Simulation summary

compound	system	theory	remark	site-averaged Hf polar displacement δ_a [angstrom]	mean Hf polar displacement ⟨u_b⟩ [angstrom]	average Hf polar off-centering along c [angstrom]
perovskite SrHfO3 with 2 Ga for Hf and 1 O vacancy in 8 formula units	lowest arrangement found, stress-free, space group Amm2, pseudocubic axes a ≤ b ≤ c	DFT-PBEsol	not checked against measurements; its symmetry isn't settled; includes local shifts around the defects	0.009	0.009	0.000
8-formula-unit perovskite SrHfO3 cell containing 1 Ca in place of Hf and 1 vacant O site	lowest-energy configuration found, zero stress, space group P1, pseudocubic axes with a ≤ b ≤ c	DFT (LDA)	not checked against measurements; includes local shifts around the defects	0.031	0.008	0.007